| crystal | space group | case | functional | result |
|---|---|---|---|---|
| Pd2CuAl4 | P4/mmm | - | HSE06 hybrid DFT | density of electronic states g(E) within roughly 0.4 eV on either side of the Fermi level 0.259 states/eV per atom |
| Cd4Se7TeZn4 | Pmm2, #25 | - | r2SCAN meta-GGA | lattice parameter a 4.199 Å; lattice parameter b 8.367 Å; lattice parameter c 12.02 Å |
| (0001)-oriented hcp calcium metal surface | P63/mmc, #194 | 12.8 Å slab | r2SCAN meta-GGA | mean nearest-neighbour distance 3.907 Å; slab thickness between the outermost nuclei 9.639 Å; min. internuclear distance 3.907 Å |
| Ag2CuSe4Sn | I-42m, #121 | neutral antisite Se on the Sn sublattice, periodic cell with 32 atoms | DFT (PBEsol) | density of electronic states g(E) within roughly 0.4 eV on either side of the Fermi level 0.470 states/eV per atom |